Calculated properties

CrVCl6 (R3, no. 146) by rev-vdW-DF2 => magnetic moment per atom 0.12 μB/atom
PbNiSn (I4_1/acd, no. 142) by DFT (PBE) => magnetic moment per atom 0.00 μB/atom
NiCu (Pm-3m, no. 221) by DFT-LDA => magnetic moment per atom 0.00 μB/atom
La2Mn2N3Cl3 (P-6m2, no. 187) by r2SCAN meta-GGA => magnetic moment per atom 0.76 μB/atom
Rb2Fe3ZnF12 (C2/m, no. 12) by PBE+U => magnetic moment per atom 0.22 μB/atom
FeVS2Te2, two-dimensional crystal by DFT (PBE) => magnetic moment per atom 0.04 μB/atom
L10 NiPt (P4/mmm, no. 123), ↑↓↑↓ spin stacking of (100) planes by DFT (PBEsol) => magnetic moment per atom 0.00 μB/atom; vs experiment: NiPt (disordered, Fm-3m): saturation moment per atom = 0.25 μB (disordered, vibrating sample magnetometer)
ordered Zr0.5Ti0.5Se2 (P4/mmm, no. 123) by DFT (PBE) => magnetic moment per atom 0.10 μB/atom